Within LDA, the (110) surface plane of cubic MnCoPtGa (No. 216) (film thickness 4.2 Å) is found to have a work function of 4.76 eV.
The (10-10) surface of Zr2Ga (P63/mmc) (12.5 Å film) was studied in HSE12s (remark: doubtful: it includes the strain energy of another functional's geometry), where its surface energy γ equals 2.12 J/m².